DFT results

With PBEsol ΔSCF on r2SCAN+rVV10 geometries, we obtain for a C atom (bonded to 4 C; one of 2 alike) of intact adsorbed 2,2,6,6-tetramethyl-3,5-heptanedione (enol) on a-Al₂O₃ (7.2 OH/nm²) (coverage 0.45 per nm²) (remark: not checked against measurements; one small patch, and a learned potential made the glass; the surface is metastable, as it has a lower form) a core-level C 1s binding-energy shift (relative to C bonded to 4 C in gaseous Hthd, a mean over 2 such atoms) of -0.13 eV. With PBEsol ΔSCF on r2SCAN+rVV10 geometries, we obtain for a C atom (in CH3; bonded to 3 H, and to Zn of the surface) of the adsorbed product of the step GaMe3 → GaMe2* + Me* on bare wurtzite ZnO(101̄0) surface (coverage 0.75 per nm²) (remark: not checked against measurements; the product may have lower forms) a C 1s core-level shift relative to C bonded to 3 H and Ga in gas-phase GaMe3 of -1.78 eV. With HSE06 ΔSCF on r2SCAN+rVV10 geometries, we obtain for a C atom (in C2H6N; bonded to 3 H and N; one of 2 alike) of reacted Sn(NMe2)4 (split into C6H18N3Sn (on In) and C2H6N (on P)) on clean InP(110) surface (coverage 0.68 per nm²) (remark: not checked against measurements; other products may be lower) a ΔBE(C 1s) relative to C bound to 3 H and N in TDMASn vapor of -0.53 eV. Calculations on a C atom (in a molecule with no bond to the surface; bonded to 2 H, N and C; one of 4 alike) of intact adsorbed SiH2(NEt2)2 on (0001) surface of β-Si₃N₄ with NH₂ and NH coverages of 6.0 and 6.0 nm⁻² (coverage 0.67 per nm²) with r2SCAN ΔSCF on r2SCAN+rVV10 geometries (remark: not checked against measurements) yield a C 1s binding energy shift relative to the C bonded to 2 H, N and C in SiH2(NEt2)2 vapor of -1.12 eV, an initial-state part of the C 1s shift (relative to C bonded to 2 H, N and C in gaseous SiH2(NEt2)2) of -0.14 eV and a final-state (screening) part of the C 1s shift (relative to C bonded to 2 H, N and C in gaseous SiH2(NEt2)2) of -0.98 eV.